The etch step ClF3(g) → ClF2 (near the surface, with no covalent bond to it) + F (on 1 S), where the ClF2 is held as an anion (ClF3 breaking its Cl-F bond) on monolayer WS2 (1.39 nm² supercell) was studied in RPBE//r2SCAN+rVV10 (remark: not checked against measurements), where its activation barrier (from the adsorbed state) equals 0.17 eV, its transition-state energy (relative to the separated reactants) equals 0.24 eV, its reverse barrier equals -0.10 eV and its overall barrier (largest rise from any state to a later one) equals 0.34 eV.
Within RPBE//r2SCAN+rVV10, the etch step (*O)2Si(OH)2 + H3PO4(g) → (*O)Si(OH)2(OPO(OH)2) + *OH (H3PO4 breaking the Si-O back bond; once the site has reacted with 1 H2O) on amorphous SiO$_2$ surface bearing 4.1 OH per square nanometer (at the silicon atom originally bound to oxygen at 1.61, 1.63, 1.63 and 1.63 Å, with the 1.63 Å bond being cleaved, 1.45 nm² slab model) (remark: r2SCAN+rVV10 missed its lab check on barriers; a higher saddle may lie on the way; one patch of a glass that a learned potential made; one site of one small amorphous model; the surface is metastable, as it has a lower form) is found to have an activation barrier (from the adsorbed state) of 1.48 eV, a transition-state energy (relative to the separated reactants) of 1.11 eV and a reverse barrier of 1.06 eV.
The reaction SiH3CH3(g) → SiH2CH3* + H* (dissociative adsorption) at the two atoms of one dimer (bare Si and bare Si) on clean Si(001)-(2×1) surface with a nearby P atom in the nearest equivalent top site without a bond to the reaction site (surface cell area 2.36 nm²) was studied in HSE06-D3(BJ)//r2SCAN+rVV10 (remark: r2SCAN+rVV10 missed its lab check on barriers), where its activation barrier (from the adsorbed state) equals 0.36 eV, its transition-state energy (relative to the separated reactants) equals -0.39 eV, its reverse barrier equals 2.09 eV and its overall barrier (largest rise from any state to a later one) equals 0.36 eV.
Within RPBE//r2SCAN+rVV10, the reaction CH3* + H* → CH4(g) (recombinative desorption) at two neighbouring top atoms (B-CH3 and Ga-H) on otherwise H-covered GaN(0001) (H on three top atoms in four, 1.05 nm² cell) (remark: r2SCAN+rVV10 missed its lab check on barriers) is found to have an activation barrier (from an intermediate) of 2.22 eV and a reverse barrier (from an intermediate) of 2.55 eV.
The reaction Te (adatom) + Sb (top layer) → Te (top layer) + Sb (adatom) (an adatom's exchange into the top layer) on clean GaSb(110) surface (surface cell area 1.58 nm²) was studied in rev-vdW-DF2//r2SCAN+rVV10 (remark: not checked against measurements; a spin crossing wasn't calculated; a structure isn't fully relaxed; its electronic state is in doubt), where its activation barrier (from an intermediate) equals 0.86 eV and its reverse barrier (from an intermediate) equals 0.99 eV.
Within RPBE//r2SCAN+rVV10, the etch step *Mo + *OH + HF(g) → *Mo-F + H2O(g) (HF turning OH into H2O; once the site has reacted with 1 HF) on Mo(110), with half a layer of O in threefold hollows (2×1) (surface unit cell of 1.12 nm²) (remark: not checked against measurements; a lower path may exist) is found to have an activation barrier (from the adsorbed state) of 0.46 eV, a transition-state energy (relative to the separated reactants) of 0.20 eV and a reverse barrier (from the adsorbed products) of 0.01 eV.
Within RPBE//r2SCAN+rVV10, the reaction NH2* + aniline → NHPh* + NH3 (surface group's replacement) on NH$_2$/H-terminated AlN(10$\bar{1}$0) (one NH$_2$ per surface Al, one H per surface N) (0.93 nm² surface cell) (remark: not checked against measurements; a lower path may exist) is found to have an activation barrier (from the adsorbed state) of 2.12 eV, a transition-state energy (relative to the separated reactants) of 2.29 eV and a reverse barrier (from the adsorbed products) of -0.05 eV.
Within rev-vdW-DF2//r2SCAN+rVV10, the reaction SiMe3* → SiMe2* + Me* (further dissociation; following SiMe3(NMe2) → SiMe3* + NMe2*; the grafted Si is bonded to three Cu of the surface) on bare Cu(111) facet (surface cell area 0.88 nm²) (remark: not checked against measurements) is found to have an activation barrier of 1.12 eV and a reverse barrier of 0.29 eV.
The reaction C6H11O* + H2O → C6H12O + OH* at a full inhibitor layer of 3-hexyne (bound by hexyne + H* → C6H11*; 3.0 per nm²) on hydroxylated monoclinic ZrO$_2$($\bar{1}$11) with 4.5 bridging OH nm⁻² (1.33 nm² surface unit cell) was studied in r2SCAN+rVV10 (remark: this method missed its lab check on layers' densities and losses; the top comes before the co-reactant splits), where its activation barrier (from the adsorbed state) equals 1.52 eV and its transition-state energy (relative to the separated reactants) equals 0.27 eV.
The reaction H(g) + Cl* → HCl(g) (abstraction by a radical) at a surface Si atom that is rebonded to a step on Cl-terminated Si(001)-(2×1) with rebonded SB steps (surface cell area 4.73 nm²) was studied in RPBE//r2SCAN+rVV10 (remark: r2SCAN+rVV10 missed its lab check on barriers), where its activation barrier (from the adsorbed state) equals 0.21 eV, its transition-state energy (relative to the separated reactants) equals 0.26 eV, its reverse barrier (from the adsorbed products) equals 0.87 eV and its overall barrier (largest rise from any state to a later one, desorption included) equals 0.26 eV.
Within r2SCAN+rVV10, the reaction C6H6N* + H2 → aniline + H* at a full inhibitor layer of aniline (bound by aniline → C6H6N* + ½ H2; 2.0 per nm²) on clean (110) facet of W (1.48 nm² surface unit cell) (remark: this method missed its lab check on layers' densities and losses; a barrierless path may exist; includes a rearrangement of the surface; the adsorbed molecule has a nearly broken bond; the saddle covers only part of the step) is found to have an activation barrier (from the adsorbed state) of 0.24 eV.
Within HSE06-D3(BJ)//r2SCAN+rVV10, the reaction CH4(g) + H* → CH3* + H2(g) (exchange with a surface group; the two bonds swap partners) at a surface Si atom at a step's edge on 4H-SiC(000$\bar{1}$) with bilayer steps and an adsorbed H layer (surface cell area 2.62 nm²) (remark: not checked against measurements) is found to have an activation barrier (from the adsorbed state) of 3.59 eV, a transition-state energy (relative to the separated reactants) of 3.40 eV, a reverse barrier (from the adsorbed products) of 3.09 eV and an overall barrier (largest rise from any state to a later one, desorption included) of 3.59 eV.
Within r2SCAN+rVV10, the reaction OH* + EtSH → SEt* + H2O (surface group's replacement) on hydroxylated wurtzite ZnO(0001) surface with a bridging OH density of 5.6 nm⁻² (surface cell area 1.08 nm²) (remark: not checked against measurements; a higher saddle may lie on the way; the polar slab has an unscreened field; the product isn't quite the equation's; the saddle covers only a later part of the step) is found to have an activation barrier (from the start of the path) of 0.10 eV, a transition-state energy (relative to the separated reactants) of -1.76 eV, a reverse barrier (from the adsorbed products) of 0.01 eV and an overall barrier (largest rise from any state to a later one, desorption included) of 1.17 eV.
Within rev-vdW-DF2//r2SCAN+rVV10, the reaction SiMe3* → SiMe2* + Me* (further dissociation; following SiMe3(NMe2) → SiMe3* + NMe2*; the grafted Si is bonded to three Ru of the surface) on bare Ru(0001) facet (surface cell area 1.01 nm²) (remark: not checked against measurements) is found to have an activation barrier of 0.17 eV and a reverse barrier of 0.37 eV.
Within r2SCAN+rVV10, the reaction Si-H + CH3OH → Si-OCH3 + H2 of one molecule with one Si-H bond in hydrogenated amorphous silicon carbonitride (a-SiCN:H, 39 at.% H, Si$_{36}$N$_{22}$C$_{28}$H$_{54}$ cell) (reaction at the bond whose TS lies lowest of those examined) (remark: barely checked against measurements; the glass is a bond-switching model; probably about 0.2 eV too low, to judge by coupled cluster on molecules) is found to have an activation barrier (from the molecule's lowest state beside the bond) of 1.47 eV.
Within HSE06-D3(BJ)//r2SCAN+rVV10, the reaction MoCl5 → MoCl4* + Cl* (dissociative adsorption) on clean (0001) surface of the α polymorph of Al$_2$O$_3$ (surface cell area 1.37 nm²) (remark: r2SCAN+rVV10 missed its lab check on barriers; a lower path may exist; the saddle covers only part of the step) is found to have an activation barrier (from the start of the path) of 0.30 eV and a transition-state energy (relative to the separated reactants) of -2.95 eV.